Calculated properties

Crystal  Symmetry  Case  Method  Remark  Result
Ga2In4As3Sb3  P3m1  substitutional Cd on the In site (CdIn) (site 4 of 4), 1-in-12 replacement  DFT-r2SCAN  -  theoretical E_LUMO − E_HOMO 0.000 eV
Ag4Pt3Cu2  Imm2  -  DFT-PBEsol  -  E_form 0.03 eV atom⁻¹
Ir3Ru  P4/mmm  -  DFT (LDA)  -  D(E) averaged from about 0.4 eV below to about 0.4 eV above EF 0.923 states/eV per atom
ZrSHBr  -  neutral Br vacancy (VBr) in a sheet, 48-atom supercell  DFT-r2SCAN  doubtful  CBM depth below vacuum 5.49 eV
Al2GaAsSb2  Cm  neutral Al vacancy (VAl) (next to 1 As and 3 Sb), relative to the pure elements, supercell of 36 atoms  DFT-PBEsol  -  formation enthalpy 2.56 eV
NiPd3SiGe3  Pm  -  DFT-PBEsol  -  D(E) averaged from about 0.4 eV below to about 0.4 eV above EF 0.304 states/eV per atom; ΔE_mix vs. Pm Pd3NiGe4 and Pm Pd3NiSi4 3.028 meV/atom
Cu5Rh  R32  neutral Rh vacancy (VRh), 24-atom supercell  SCAN+rVV10  -  D(E) averaged from about 0.4 eV below to about 0.4 eV above EF 0.443 states/eV per atom
Ag3K3SbAs  R3m  -  vdW-DF3-opt2  -  E_form -0.36 eV atom⁻¹
Hf2Co3Ge  P63/mmc  (10-10) surface, 4.3 Å film  DFT-HSE06  -  D(E) averaged from about 0.2 eV below to about 0.2 eV above EF 0.588 states/eV per atom
In8Te3Se3S2  Pm  neutral S antisite on the In site (SIn) (site 8 of 8), relative to the pure elements, supercell of 32 atoms  DFT-r2SCAN  doubtful: it includes the strain energy of another functional's geometry  formation enthalpy 1.94 eV
Cs2PoI6  Fm-3m  substitutional Hf on the Po site (HfPo), 1-in-4 replacement  DFT-HSE06  doubtful: it includes the strain energy of another functional's geometry  substitution energy E_sub -4.04 eV
BiCu6PS8  F-43m  -  DFT (LDA)  doubtful: it includes the strain energy of another functional's geometry  ΔE_mix vs. P-43m Cu3BiS4 and P-43m Cu3PS4 45.78 meV/atom
YMnNiGe2  I-4m2  -  DFT-PBEsol  -  polycrystalline transverse sound velocity 2.720 km/s; Debye temperature (elastic) 357.4 K
Cu2Ni3Ge2  R-3m  (10-11) surface, 10.1 Å film  DFT-r2SCAN  -  theoretical VBM–CBM gap 0.00 eV
Mg4Te3S  Amm2  -  DFT-HSE06  doubtful: the cell and its end members may not have kept one structure  ΔE_mix vs. P42/mnm MgTe and P42/mnm MgS 36.71 meV/atom
AlCuCa  I4/mmm  (100) facet, film 8.6 angstroms in thickness  DFT-HSE06  -  WF 3.29 eV
Ni2Fe  I4/mmm  (110) facet, film 7.0 angstroms in thickness  r²SCAN+rVV10  doubtful: it includes the strain energy of another functional's geometry  E_surf 2.85 J/m²
AgPt5  P4/mmm  (110) facet, film 5.9 angstroms in thickness  DFT-HSE06  -  theoretical VBM–CBM gap 0.00 eV
NiRh5Ir4  P4/mmm  -  MACE-MPA-0 (machine-learned potential)  -  volume 14.0 Å3/atom
BiSbAsP  P1  -  DFT-r2SCAN  -  volume 26.6 Å3/atom
FrCuO2  Cmcm  (100) surface, 13.7 Å film  DFT-HSE06  -  average nearest-neighbour interatomic distance 2.095 Å; slab thickness between the outermost nuclei 11.24 Å; minimum nearest-neighbour distance 1.810 Å
Au3Cu2Ge  P4/mmm  (110) surface, 6.6 Å film  DFT-PBEsol  -  D(E) averaged from about 0.2 eV below to about 0.2 eV above EF 0.438 states/eV per atom
Co9Y2Lu  R-3m  -  DFT-r2SCAN  -  volume 14.5 Å3/atom
Pd14MnHf  P4/mmm  neutral Hf antisite on the Pd site (HfPd) (site 2 of 5), 32-atom supercell  DFT-PBEsol  doubtful: the average over energy may be far from the value at the Fermi level itself, and can even change the other way  D(E) averaged from about 0.4 eV below to about 0.4 eV above EF 0.935 states/eV per atom
KBiSSe  R3m  neutral Se interstitial, 28-atom cell  r²SCAN+rVV10  -  theoretical width of the largest electronic gap close to EF 1.264 eV; theoretical E_LUMO − E_HOMO 1.264 eV
CuAgCo2  R3m  (11-20) facet, film 3.9 angstroms in thickness  r²SCAN+rVV10  doubtful: it includes the strain energy of another functional's geometry  E_surf 1.92 J/m²
Sr2OSe  Cmcm  -  r²SCAN+D4  doubtful: it includes the strain energy of another functional's geometry  E_form -2.58 eV atom⁻¹
PtSeTe  P3m1  neutral Se vacancy (VSe) (site 4 of 5), relative to the pure elements, supercell of 45 atoms  rVV10  -  formation enthalpy 1.63 eV
VHf2S4Te2  C2/m  -  r²SCAN+D3(BJ)  -  volume 24.9 Å3/atom
Sn2Pb3S4Se  Imm2  -  HISS  -  theoretical width of the largest electronic gap close to EF 0.383 eV; theoretical E_LUMO − E_HOMO 0.383 eV
Ta3In  P4/mmm  -  PET-OMat-S (machine-learned potential)  -  lowest optical-branch frequency at the BZ center (negative for an imaginary mode) 111.7 cm⁻¹
AlMgCa  C2/m  neutral Al vacancy (VAl), 36-atom supercell  r²SCAN+D4  -  D(E) averaged from about 0.4 eV below to about 0.4 eV above EF 0.524 states/eV per atom